Computed values

PbSnS₂ in Amm2, (001) biaxial strain, ε = +1%
functional: r2SCAN+rVV10
longest Sn–neighbour distance in the first coordination sphere: 2.520 Å
strain along the (001) plane normal: -0.439 %

tin disulfide in P2₁/c, (100) biaxial strain, ε = -2%
functional: HSE06+D3
longest Sn–neighbour distance in the first coordination sphere: 2.413 Å
strain along the (100) plane normal: 1.044 %

Si4Ge3Sn in Amm2
functional: HSE
longest Sn–neighbour distance in the first coordination sphere: 2.538 Å

YCuSnS₃ in P2₁/m, (001) biaxial strain, ε = +3%
functional: HSE
longest Sn–neighbour distance in the first coordination sphere: 2.676 Å
strain along the (001) plane normal: -2.278 %

Ca2Nb2SnGe in Cmcm, +0.5% uniaxial strain along [010]
functional: r²SCAN
longest Sn–neighbour distance in the first coordination sphere: 3.387 Å
avg. transverse strain ε_T: -0.098 %

Ba2RhPdSn4 in Amm2, at 6 GPa
functional: r²SCAN
longest Sn–neighbour distance in the first coordination sphere: 3.148 Å
relative change in volume ΔV/V_0: -8.642 %

AgCu₄CoSn₂ in Pmm2, (010) biaxial strain, ε = +1%
functional: r²SCAN
longest Sn–neighbour distance in the first coordination sphere: 3.104 Å
strain along the (010) plane normal: -1.799 %

alpha-PbO2-type SnO2 in Pbcn, +1.2% uniaxial strain along [001]
functional: HSE
longest Sn–neighbour distance in the first coordination sphere: 2.101 Å
avg. transverse strain ε_T: -0.377 %

SnC6Si in Amm2, +1% uniaxial strain along [010]
functional: r2SCAN+rVV10
longest Sn–neighbour distance in the first coordination sphere: 2.215 Å
avg. transverse strain ε_T: -0.264 %

tin(II) bromide in Pnma, uniaxially strained by +1.5% along [001]
functional: r2SCAN+rVV10
longest Sn–neighbour distance in the first coordination sphere: 3.716 Å
avg. transverse strain ε_T: -0.529 %

La₄SnPbO₁₀ in P2/m, uniaxially strained by +1.5% along [010]
functional: HSE
longest Sn–neighbour distance in the first coordination sphere: 2.174 Å
avg. transverse strain ε_T: -0.511 %

Sn3Pb3S2Te4 in Pm, +0.5% uniaxial strain along [100]
functional: HSE
longest Sn–neighbour distance in the first coordination sphere: 3.544 Å

cadmium tin arsenide in Ama2, (001) biaxial strain, ε = -0.75%
functional: r²SCAN
longest Sn–neighbour distance in the first coordination sphere: 2.719 Å
strain along the (001) plane normal: 0.928 %

Pd₄AuCuSn₂ in Pmmm, (001) biaxial strain, ε = -3%
functional: r²SCAN
longest Sn–neighbour distance in the first coordination sphere: 2.988 Å
strain along the (001) plane normal: 4.147 %

Si₅Ge₃Sn₂ in Cm, uniaxially strained by -1.5% along [001]
functional: r²SCAN
longest Sn–neighbour distance in the first coordination sphere: 2.635 Å
avg. transverse strain ε_T: 0.263 %

Au₆Sn₅ in C2/c, (001) biaxial strain, ε = +1.5%
functional: r²SCAN
longest Sn–neighbour distance in the first coordination sphere: 3.074 Å
strain along the (001) plane normal: -4.880 %

CdZnSnO₄ in Pmma, uniaxially strained by -3% along [001]
functional: r²SCAN
longest Sn–neighbour distance in the first coordination sphere: 2.149 Å
avg. transverse strain ε_T: 1.086 %

tin monosulfide in Imm2
functional: rev-vdW-DF2
longest Sn–neighbour distance in the first coordination sphere: 2.918 Å

Ir₂SnPb₇ in Cm, (001) biaxial strain, ε = +1%
functional: r²SCAN
longest Sn–neighbour distance in the first coordination sphere: 2.722 Å
strain along the (001) plane normal: -0.674 %

tin in Cmcm
functional: r²SCAN
longest Sn–neighbour distance in the first coordination sphere: 2.875 Å

Ni₂AgSn in Ama2
functional: r²SCAN
longest Sn–neighbour distance in the first coordination sphere: 2.880 Å

ZnSnGePAs in P1
functional: r²SCAN
longest Sn–neighbour distance in the first coordination sphere: 2.684 Å

Ca2SnO4 in Pbam
functional: HSE
longest Sn–neighbour distance in the first coordination sphere: 2.140 Å

Mo₂NbSnS₈ in Amm2
functional: r2SCAN+D3(BJ)
longest Sn–neighbour distance in the first coordination sphere: 2.580 Å